Simulation summary

Task: estimate the rev-vdW-DF2 result for Ir(hfac)(CO)2(ads) → Ir(hfac)(CO)(ads) + CO(ads) on Ir(111) bearing 23.0 B atoms per square nanometre (1.61 nm² cell, hfac: hexafluoroacetylacetonate) (remark: this method missed its lab check on clean surfaces' barriers; the surface itself rearranges; the layer rearranges into a higher form than its reference, and a lower one may exist; the layer has a lower arrangement that the search missed; the search may have missed a lower arrangement of the layer).
Answer: activation energy (Ea) relative to the adsorbed reactant state 0.86 eV

Task: estimate the r2SCAN+rVV10//rev-vdW-DF2 result for the reaction chd* → cyclo[CH2CHCHCHCHCH]* + H* on Ru(0001) precovered with 1.9 (MeCp) per nm² (1.59 nm² cell, chd: 1,3-cyclohexadiene) (remark: the same calculation in rev-vdW-DF2 missed its lab check on clean surfaces' barriers).
Answer: activation energy (Ea) relative to the adsorbed reactant state 0.20 eV

Task: estimate the optB88-vdW//rev-vdW-DF2 result for dissociation of adsorbed RhCl(CO)2 into Rh(CO)2* and Cl* on the Al/Rh-terminated (110) surface of RhAl at a Cl precoverage of 5.9 nm⁻² (1.01 nm² cell) (remark: the same calculation in rev-vdW-DF2 missed its lab check on clean surfaces' barriers; an adsorbed state may be short-lived; the saddle has no imaginary mode on a rigid slab).
Answer: activation energy (Ea) relative to the adsorbed reactant state 0.00 eV

Q: What does optB88-vdW//rev-vdW-DF2 give for the dissociation of adsorbed AlH(CH3)2 into adsorbed Al(CH3)2 and H on CH3-precovered Al/Ni-terminated NiAl(110) (7.5 CH3/nm²) (0.94 nm² cell) (remark: the same calculation in rev-vdW-DF2 missed its lab check on clean surfaces' barriers; the layer rearranges into a lower form than its reference; an adsorbed state may be short-lived; the layer has a lower arrangement that the search missed; counts from the reactant's rearranged layer; the top may be too high, as its layer is in a higher form than the reactant's)?
A: The activation energy (Ea) relative to the adsorbed reactant state is 0.28 eV.

Task: estimate the optB88-vdW//rev-vdW-DF2 result for SiIN(C(CH3)(NCH3))(CH3)* + I* formation from SiI2N(C(CH3)(NCH3))(CH3)* on (110)-oriented, Co/Si-terminated CoSi2 (remark: the same calculation in rev-vdW-DF2 missed its lab check).
Answer: activation energy (Ea) relative to the adsorbed reactant state 0.28 eV

Q: What does r2SCAN+rVV10//rev-vdW-DF2 give for Cl abstraction from adsorbed AlCpCl2, giving adsorbed AlCpCl and adsorbed Cl, on Al/Ru-terminated RuAl(110) (remark: the same calculation in rev-vdW-DF2 missed its lab check; an adsorbate's ring lies on the surface, and has nearly left its metal; the slab's lower magnetic state isn't used; the top lies below the separated reactants or products)?
A: The activation energy (Ea) relative to the adsorbed reactant state is 0.34 eV.

Q: What does RPBE//rev-vdW-DF2 give for the reaction cyclo[C(CC)CHCHCHCH]* → CHCHCHCHCCC* on Mo(110) precovered with 10.7 O per nm² (1.12 nm² cell) (remark: the layer rearranges into a higher form than its reference, and a lower one may exist; the layer has a lower arrangement that the search missed; the barrier may be far too high, as the path may not begin at the reactant's lowest pose)?
A: The activation energy (Ea) relative to the adsorbed reactant state is 1.55 eV and the reverse activation barrier from the adsorbed product is 1.03 eV.

Task: estimate the optB88-vdW//rev-vdW-DF2 result for SiH2I2* → SiHI2* + H* over Ni-terminated δ-phase Ni2Si(100) (setting b < a < c) carrying 22.9 Ni atoms nm⁻² (1.05 nm² cell) (remark: the same calculation in rev-vdW-DF2 missed its lab check on clean surfaces' barriers; it may split as it lands; the saddle is mainly another motion than the bond's breaking; further bonds break past the saddle).
Answer: activation energy (Ea) relative to the adsorbed reactant state 0.07 eV

Task: estimate the rev-vdW-DF2 result for the reaction Rh(C2H4)2(acac)* → Rh(C2H4)2* + acac* on Rh(211) precovered with 1.7 acac per nm² (1.78 nm² cell, acac: acetylacetonate) (remark: this method missed its lab check on clean surfaces' barriers; a lower path may have been missed; DFT didn't follow the whole path).
Answer: activation energy (Ea) relative to the adsorbed reactant state 0.57 eV

Task: estimate the rev-vdW-DF2 result for dissociation of adsorbed SiH3CH3 into adsorbed CH3 and SiH3 on the Si-terminated (112) surface of tetragonal MoSi2 carrying 5.6 I atoms per nm² (1.24 nm² cell) (remark: this method missed its lab check on clean surfaces' barriers; the surface itself rearranges; the barrier may be far too high, as the path may not begin at the reactant's lowest pose; the layer rearranges into a higher form than its reference, and a lower one may exist; the search may have missed a lower arrangement of the layer).
Answer: activation energy (Ea) relative to the adsorbed reactant state 2.21 eV and transition-state energy relative to the separately adsorbed products 1.89 eV

Task: estimate the RPBE//rev-vdW-DF2 result for Ta(CH3O)5(NH)* decomposition to Ta(CH3O)4(NH)* and CH3O* over the N-terminated (10-11) facet of epsilon-TaN.
Answer: activation energy (Ea) relative to the adsorbed reactant state 0.02 eV

Q: What does optB88-vdW//rev-vdW-DF2 give for fluorine loss from adsorbed SiF2CH3 (SiF2CH3* → SiFCH3* + F*) on the Ni/Si-terminated NiSi(010) slab with bulk axes b < a < c (remark: the same calculation in rev-vdW-DF2 missed its lab check)?
A: The activation energy (Ea) relative to the adsorbed reactant state is 0.47 eV.

Q: What does rev-vdW-DF2 give for the elementary step TiI4* → TiI3* + I* on the Al termination of Al3Ti(110) at 17.9 nm⁻² Ti precoverage (1.4 nm² cell) (remark: this method missed its lab check on clean surfaces' barriers; the program warned about an electronic state; it may split as it lands)?
A: The activation energy (Ea) relative to the adsorbed reactant state is 0.03 eV.